Calculated properties

[r2SCAN with HSE06 band edges] TaN on CdSe(000-1) (remark: this method failed a lab check: a barrier's change between two contacts on one III–V crystal; this method failed a lab check: a barrier's change between two nitrides or other such compounds on Si or Ge): Schottky barrier height for electrons = -0.111 eV, Schottky barrier height for holes = 1.53 eV
[r2SCAN+rVV10 with HSE06 band edges] Pnma Sb2Se3(100) on I-4 Hg2GeSe4(001): E_v(film) - E_v(substrate) = -0.0291 eV, E_c(film) - E_c(substrate) = 0.191 eV
[r2SCAN] (0 1 0) intermetallic TiMo surface (Cmmm, #65): vacuum work function = 4.69 eV
[r2SCAN+rVV10 with HSE06 band edges] NaCl-type GdSb(100)/zircon-type YVO4(110) stack (remark: this method failed a lab check: a barrier's change between two metals on one substrate; 4f levels left out): Schottky barrier height for electrons = 0.405 eV, Schottky barrier height for holes = 4.05 eV
[r2SCAN+rVV10] spinel ZnRh2O4(111)/hexagonal WSe2(0001): work of separation per unit area = 1.05 J m-2, minimum interfacial distance = 2.38 angstrom, interface dipole Δ = -0.517 eV
[HSE06+SOC] Ge–Mg0.875Cd0.125S heterointerface, strained to Ge (110): E_v(first layer) - E_v(second layer) = 2.99 eV, theoretical band gap E_g of the first layer = 0.716 eV, theoretical band gap E_g of the second layer = 4.06 eV
[r2SCAN+rVV10] bct In(101)/rhombohedral Pt2Te3(0001): work of separation per unit area = 0.650 J m-2, minimum interfacial distance = 3.06 angstrom, Φ(film) − Φ(substrate) = -0.711 eV
[r2SCAN+rVV10] rhombohedral YOF(0001)/hexagonal MoSe2(0001), lattice match 2: work of separation per unit area = 0.279 J m-2, minimum interfacial distance = 3.01 angstrom, interface dipole Δ = 0.0363 eV
[r2SCAN+rVV10] face-centered cubic Al(110)/tetragonal Zr3Te(110): work of separation per unit area = 3.86 J m-2, minimum interfacial distance = 2.74 angstrom, Φ(film) − Φ(substrate) = 0.689 eV
[r2SCAN+rVV10] tetragonal Zn3P2(100)/cubic Si(110), lattice match 3: work of separation per unit area = 2.41 J m-2, minimum interfacial distance = 2.27 angstrom, interface dipole Δ = -0.404 eV
[r2SCAN+rVV10] hexagonal VP(10-10)/cubic ZnSe(110): minimum interfacial distance = 2.27 angstrom, interface dipole Δ = 0.180 eV
[r2SCAN+rVV10 with HSE06 band edges] rhombohedral KPrO2(10-14)/orthorhombic CaTiO3(010) heterointerface, lattice match 2 (remark: 4f levels left out): E_v(film) - E_v(substrate) = -0.373 eV, E_c(film) - E_c(substrate) = 0.725 eV
[r2SCAN+rVV10] hexagonal BaAg5(0001)/cubic CoSi2(111): work of separation per unit area = 2.12 J m-2, minimum interfacial distance = 2.42 angstrom, Φ(film) − Φ(substrate) = -1.01 eV
[r2SCAN+rVV10] B2 TmTl(110)/zinc-blende BN(110) (remark: this method failed a lab check: work of separation): work of separation per unit area = 1.78 J m-2
[r2SCAN] TiNbC2 (titanium niobium carbide) (R-3m, #166): bulk modulus B = 287 GPa
[r2SCAN+rVV10] I-42m Cu2CdGeTe4(001) on P63/mmc MoTe2(0001): work of separation per unit area = 0.328 J m-2, minimum interfacial distance = 2.64 angstrom, interface dipole Δ = 0.361 eV
[r2SCAN+rVV10 with HSE06 band edges] monolayer MoS2 on Ti(11-20) (remark: the sheet didn't stay whole; this method failed a lab check: a barrier's change between two contacts, against spectra): Schottky barrier height for electrons = 1.15 eV, Schottky barrier height for holes = 0.926 eV
[r2SCAN with HSE06 band edges] amorphous HfSiO4/NbZr interface (remark: a learned potential made the glass; doubtful): Schottky barrier height for holes = 4.86 eV
[r2SCAN+rVV10] cubic ZrRu(110)/bixbyite Gd2O3(110) (remark: this method failed a lab check: work of separation): work of separation per unit area = 1.77 J m-2
[r2SCAN+rVV10 with HSE06 band edges] hexagonal LaBr3(10-10)/cubic InP(110) heterointerface: E_v(film) - E_v(substrate) = -2.00 eV, E_c(film) - E_c(substrate) = 1.02 eV
[r2SCAN+rVV10 with HSE06 band edges] tetragonal TlInSe2(211)/cubic ZnTe(100) heterointerface: E_v(film) - E_v(substrate) = -0.557 eV, E_c(film) - E_c(substrate) = -1.64 eV
[r2SCAN+rVV10] Pb(111) on W2C(101) (ζ-Fe2N structure): interface separation energy = 2.07 J m-2, work of adhesion (capped at twice the metal surface energy) = 0.931 J m-2, contact angle θ = 0 deg, equilibrium interfacial distance d_0 = 2.17 angstrom
[r2SCAN+rVV10] body-centered cubic Li(110)/trigonal Co2AlSi2(11-20): work of separation per unit area = 2.11 J m-2, minimum interfacial distance = 2.38 angstrom, Φ(film) − Φ(substrate) = -1.73 eV
[r2SCAN+rVV10 with HSE06 band edges] Ta(110)/SrF2(111): Schottky barrier height for electrons = 2.36 eV